Calculated properties

formula, symmetry, theory, result
delafossite AgCrO2, #166, r2SCAN+U, electron occupation of the 4d subshell per silver atom 9.7; occupied Ag 4d band centre relative to the VBM -3.49 eV; electron occupation of the 3d subshell per chromium atom 4.1; occupied Cr 3d band centre relative to the VBM -2.30 eV; electron occupation of the 2p subshell per oxygen atom 5.0; occupied O 2p band centre relative to the VBM -3.93 eV
NiAl2S4, P4122, r2SCAN meta-GGA, heat of formation -1.04 eV/atom